Compound & Space group & System & experimental value & Functional & Remark & Result \\
\hline
rhombohedral Ba$_2$Pd$_6$SiAs & R$\bar{3}$m & (11$\bar{2}$0) surface, 10.0 Å film & - & HSE06 & - & work function 3.70 eV \\
Ti3Nb2Al2 & R-3m & (0001) surface, 20.0 Å film & - & r2SCAN & - & work function 3.09 eV \\
cubic Ir$_4$InSe$_8$ & F$\bar{4}$3m & (001) surface, 15.9 Å film & - & MS-PBEl & doubtful: it includes the strain energy of another functional's geometry & surface energy σ 0.36 J m-2 \\
Ti3TaMo8 & Immm & (001) surface, 14.3 Å film & - & SG4 & - & electronic DOS in a window of about ±0.2 eV centered on the Fermi energy 0.994 states/eV per atom \\
triclinic MgCdZn$_8$Te$_{10}$ & P1 & neutral tellurium vacancy (site 6 of 10), 40-atom cell, from the pure elements & - & HSE06 & doubtful: it includes the strain energy of another functional's geometry & E$_f$ 3.47 eV \\
cinnabar-type cadmium(II) telluride & - & - & CdTe (cubic, F-43m): band gap = 1.45 eV & HSE06 & - & calculated largest eigenvalue gap in the neighborhood of the Fermi level 0.996 eV; calculated highest occupied to lowest unoccupied eigenvalue gap 0.996 eV \\
trigonal Zr$_6$CN$_2$ & P$\bar{3}$1m & - & - & HSE06 & - & electronic DOS in a window of about ±0.4 eV centered on the Fermi energy 0.622 states/eV per atom \\
PdF5 & C2/c & neutral H interstitial, 36-atom cell, Pd-rich & - & HSE06+D3(BJ) & doubtful: it includes the strain energy of another functional's geometry & E$_f$ -4.26 eV \\
monoclinic Bi$_2$InO$_4$F & C2/m & neutral oxygen vacancy (4-fold site), 24-atom cell & - & LDA & - & calculated largest eigenvalue gap in the neighborhood of the Fermi level 1.197 eV; calculated highest occupied to lowest unoccupied eigenvalue gap 1.197 eV \\
orthorhombic CaNi$_2$O$_5$ & Cmcm & - & - & MS-B86bl & not the ground state & electronic DOS in a window of about ±0.4 eV centered on the Fermi energy 0.291 states/eV per atom; degree of spin polarisation around E$_F$ -4.62 %; largest on-site spin moment 1.070 μ_B \\
triclinic AgNiSO$_4$F & P$\bar{1}$ & neutral nickel vacancy (site 1 of 2), 32-atom cell & - & HSE06 & - & calculated largest eigenvalue gap in the neighborhood of the Fermi level 3.727 eV; calculated highest occupied to lowest unoccupied eigenvalue gap 0.165 eV; total magnetic moment per cell 4 μ_B; largest on-site spin moment 1.787 μ_B \\
trigonal CdHgZnTe$_3$ & P3m1 & - & - & HSE06@PBE & - & calculated direct band gap 0.850 eV \\
orthorhombic germanous oxide (GeO) & Imm2 & atomically thin sheet, 2 layers & - & rVV10 & - & calculated bandgap energy 2.40 eV \\
HfZrVS6 & Cm & - & - & LDA & - & net magnetization 0.11 μB/atom \\
YZr2Ga9 & P4/mmm & Ta substituting for Zr, 1 in 4 & - & r2SCAN & - & a-axis length 4.134 Å; unit-cell parameter c 12.30 Å; average distance from the dopant site to its 12 nearest neighbors 2.866 Å; relative change in volume per atom -1.157 % \\
Pb3Sn2SeTe4 & I4/mmm & (110) surface, 12.6 Å film & - & HISS & - & calculated bandgap energy 0.96 eV \\
RaCa2As2 & P-3m1 & - & - & PBEsol & - & Hill-averaged shear modulus G$_H$ 21.19 GPa; Young's modulus (Voigt–Reuss–Hill average) 53.58 GPa; second-order elastic constant C$_{11}$ 64.36 GPa; second-order elastic constant C$_{12}$ 29.58 GPa; second-order elastic constant C$_{13}$ 25.43 GPa \\
tetragonal YRh$_4$Ge$_2$ & P4$_2$/mnm & - & - & PBEsol & - & incompressibility 193 GPa \\
rhombohedral Ru$_2$Co$_3$Ni$_2$ & R3m & (11$\bar{2}$0) surface, 6.4 Å film & - & BEEF-vdW & doubtful: it includes the strain energy of another functional's geometry & surface energy σ 2.32 J m-2 \\
Sr6AgIn & C2/m & neutral In interstitial, 32-atom cell, from the pure elements & - & PET-MAD-S 1.6 (machine-learned potential) & - & E$_f$ -0.64 eV \\
monoclinic Ga$_2$Al$_2$AsSb$_3$ & Pm & neutral antimony vacancy (site 6 of 6), 32-atom cell, from the pure elements & - & r2SCAN & - & E$_f$ 3.08 eV \\
monoclinic La$_2$AlSi & P2$_1$/m & (100) surface, 17.5 Å film & - & PBEsol & - & electronic DOS in a window of about ±0.2 eV centered on the Fermi energy 1.057 states/eV per atom \\
rhombohedral perovskite LaCuO$_3$ & - & sodium substitutional on copper, 1 in 8 & - & r2SCAN & - & electronic DOS in a window of about ±0.4 eV centered on the Fermi energy 0.198 states/eV per atom \\
PdAl & P213 & Sn substituting for Pd, 1 in 32 & - & PBEsol & - & electronic DOS in a window of about ±0.4 eV centered on the Fermi energy 0.166 states/eV per atom \\